the reaction AlH2(Me-amd)* → AlH(Me-amd)* + H* on Al-terminated NiAl(100), Me-amd: N,N'-dimethylacetamidinate / RPBE//rev-vdW-DF2 (remark: this method puts whole depositions too far uphill) / ΔE_rxn (species adsorbed separately) 0.02 eV
Nb4N3 in I4/mmm, Ir on N's site, the lowest of the inequivalent sites, rich limits set by the pure elements or spontaneous vacancies, ignoring other compounds / r2SCAN meta-GGA (remark: not checked against measurements) / solution energy of Ir under Nb-rich conditions, relative to bulk Ir 4.51 eV / solution energy of Ir under N-rich conditions, relative to bulk Ir 6.68 eV
Ge (Fd-3m) with V on 0.781% of the Ge sites (3.4×10²⁰ cm⁻³), periodic array of neutral dopants, at the undoped r2SCAN lattice, no spin-orbit coupling, conduction band edge taken at L / LAK on r2SCAN geometries (remark: not checked against measurements) / root-mean-square matrix element for hole scattering by dopants, multiplied by the cell volume, at wavevector transfer 0.48 Å⁻¹ and 0.28 eV from the band edge 48 eV Å³
amorphous In-Ga oxide (In:Ga = 2:1), O atom (bonded to 2 In and 1 Ga; 3.38 Å from the defect) at an O vacancy with one H 2.8 Å away (charge -1; as H on metal; the missing O was bonded to 2 In and 2 Ga; the metals nearest to the vacant site are In at 1.8 Å, Ga at 1.9 Å, In at 2.2 Å, Ga at 2.5 Å and Ga at 3.6 Å) / r2SCAN meta-GGA (remark: such values missed their lab check; a learned potential made the glass; metals trap two of the electrons, and in HSE06 such forms are almost never as stable as charge +1; includes a lasting rearrangement of the glass) / C_Q(¹⁷O) 4.60 MHz / EFG asymmetry parameter η 0.16
amorphous multicomponent oxide with In, Ga and Zn cations in a mole ratio of 1:1:2, O atom (bonded to 1 Ga and 2 Zn; 3.44 Å from the defect) at an O vacancy with one H 3.1 Å away (charge -1; as H on metal; the missing O was bonded to 2 Ga and 1 Zn; the metals nearest to the vacant site are In at 1.8 Å, Zn at 2.1 Å, Ga at 2.7 Å, In at 3.0 Å and Ga at 3.1 Å) / r2SCAN meta-GGA (remark: such values missed their lab check; a learned potential made the glass; it may ionize in a larger cell; metals trap two of the electrons, and in HSE06 such forms are almost never as stable as charge +1) / C_Q(¹⁷O) 5.54 MHz / EFG asymmetry parameter η 0.35
gas-to-solid reaction forming one TiSi2(s) from TiBr4(g) and 6 SiH2I2(g), with 4 SiBrI3(g) and 6 H2(g) as by-products / CCSD(T) with measured sublimation enthalpies and rev-vdW-DF2's formation energy of the solid / ΔrH(298 K) -0.69 eV
amorphous multicomponent oxide with In, Ga and Zn cations in a mole ratio of 1:3:6, O atom (neighbours Ga at 1.88 Å (which has 5 O), Zn at 1.88 Å (4 O), Zn at 1.92 Å (4 O); 3.15 Å from the defect) at interstitial H (charge -1; as H on metal; nearest metals Zn at 1.6 Å, Zn at 1.9 Å, Zn at 2.7 Å, Ga at 2.9 Å and Zn at 3.3 Å) / HSE06 ΔSCF on r2SCAN geometries (remark: not checked against measurements; a learned potential made the glass; usually not the lowest form at this charge; includes a lasting rearrangement of the glass; without the cell's charged background, about 0.2 eV higher per unit of positive charge) / O 1s chemical shift in binding energy, referenced to the average of all O sites in the defect-free film -0.44 eV
bare cubic TaN(100), distorted, N atom (bonded to Ta of the surface) of adsorbed atomic N, coverage 0.65 per nm² / r2SCAN ΔSCF on r2SCAN+rVV10 geometries (remark: not checked against measurements; the thin slab distorts; the surface is metastable, as it has a lower form; the slab is probably too thin, so it may be 0.4 eV off; a bond of the surface opens) / N 1s BE shift from N with 3 bonded H neighbors in NH3 vapor (WF of the adsorbate-free surface added) -7.37 eV / nitrogen 1s chemical shift (initial-state part, relative to nitrogen bonded to 3 H in NH3 vapour, after adding the work function of the surface without adsorbates) -2.25 eV / final-state (FS) term of the N 1s CLS (ref. N bound to 3 H in NH3 gas, adsorbate-free surface WF added) -5.12 eV